Q: What does DFT-r2SCAN give for Na2CaNpF8 in I-4m2?
A: The volume is 13.4 Å³ per atom.

Q: What does DFT-r2SCAN give for rhombohedral ULi12N6 in R-3?
A: The nearest neighbours (Li–N) is 2.01 Å and the nearest neighbours (U–N) is 2.23 Å.